Calculations on potassium auride oxide (Pm-3m, No. 221) (-0.5% biaxial strain parallel to (001)) with r2SCAN yield a computed minimum vertical band gap of 0.750 eV.
With MS2, we obtain for cubic cadmium telluride (remark: doubtful: it includes the strain energy of another functional's geometry) a ΔE relative to the WZ phase of -3.29 meV per atom.
Calculations on NbZr<sub>3</sub>C<sub>4</sub> (Pm-3m, No. 221) with PBEsol yield an electronic density of states near the Fermi level (within about 0.4 eV) of 0.242 states/eV per atom, a Voigt–Reuss–Hill shear modulus of 189.6 GPa, a Young's modulus (Voigt–Reuss–Hill average) of 456.3 GPa, a highest zone-center phonon frequency of the computed cell of 568.0 cm-1, a ΔE<sub>mix</sub> vs. Fm-3m ZrC and Fm-3m NbC of 3.114 meV per atom and a polycrystalline Poisson's ratio ν (Hill average) of 0.203.
Calculations on rock-salt niobium carbide (Fm-3m, No. 225) (+2.4% [110] uniaxial strain, lateral dimensions fixed) with MEAM (force field) yield a strain energy E<sub>s</sub> of 11.53 meV per atom and a tension-positive uniaxial stress of 12.69 GPa.
Calculations on wurtzite aluminum nitride with revPBE yield a computed band-gap energy of 4.20 eV. In experiments on it, the band gap is 6.0 eV (wurtzite, 300 K).
With GW (G0W0@PBE), we obtain for zinc-blende ZnO (+1% strain applied along the [001] axis) a computed minimum vertical band gap of 1.795 eV. In experiments on unstrained ZnO (zinc blende, F-43m), the band gap is 3.27 eV.
With PET-OMAD-S (machine-learned potential), we obtain for AuAgLi2 (Fm-3m) a compression modulus of 59 GPa.
Calculations on In<sub>2</sub>La (P6<sub>3</sub>/mmc, No. 194) (at the lattice parameters of SrIn<sub>2</sub>) with PW91 yield an electronic density of states near the Fermi level (within about 0.2 eV) of 0.697 states/eV per atom.
With PET-MAD-S 1.6 (machine-learned potential), we obtain for ZnKSb (P-6m2, No. 187) (+1.5% biaxial strain parallel to (0001)) an average lattice thermal conductivity at 300 K of 3.971 W/mK, a 300 K lattice thermal conductivity (LTC) transverse to the c axis of 5.378 W/mK, a c-axis lattice thermal conductivity at 300 K of 1.157 W/mK and a κ<sub>l</sub>,avg (300 K, no isotope scattering) of 4.060 W/mK.
With PET-OMat-S (machine-learned potential), we obtain for T2-MgAl2C2 (P-3m1) a ΔH<sub>f</sub> of -0.11 eV/atom.
With PBEsol, we obtain for Zn<sub>2</sub>HgS<sub>3</sub> (P3m1, No. 156) a conduction-band effective mass of 0.10 m_0.
With PET-OMat-S (machine-learned potential), we obtain for ε-TiH2 (I4/mmm) (remark: without LO-TO splitting) an ω<sub>max</sub>(Γ) of 1312 cm-1.
Calculations on fcc platinum (+3% strain applied along the [110] axis) with AM05+SOC yield an electronic density of states near the Fermi level (within about 0.2 eV) of 1.550 states/eV per atom, a ⟨v<sub>F</sub>⟩ of 4.154 10⁵ m/s, a strain energy E<sub>s</sub> of 5.583 meV per atom and a tension-positive uniaxial stress of 3.632 GPa.
Calculations on α-aluminum hydride (+2% biaxial strain parallel to (10-10)) with PBE yield a strain energy E<sub>s</sub> of 1.813 meV per atom and a ⟨σ<sub>∥</sub>⟩ (tension positive) of 1.546 GPa.
Calculations on PtZrGe (F-43m, No. 216) (-3% strain applied along the [110] axis) with HSE06@PBE yield a computed minimum vertical band gap of 2.114 eV.
With LDA, we obtain for NbV<sub>3</sub>N<sub>4</sub> (Pm-3m, No. 221) an electronic density of states near the Fermi level (within about 0.2 eV) of 0.817 states/eV per atom.